Simulation summary

Task: estimate the DFT-r2SCAN result for an O vacancy near the SiO2/4H-SiC interface on the polar basal-plane faces (0.7 Å into the amorphous SiO2 from interface 2, the C face, (000-1), of 4H-SiC against SiO2) (remark: one site in one model; one charge is only metastable; the defect moves or rebonds away from this site; the same calculation in HSE06 missed its lab check).
Answer: defect level (0/-2) above EV of 4H-SiC 3.09 eV and defect level (-1/-2) above EV of 4H-SiC 2.79 eV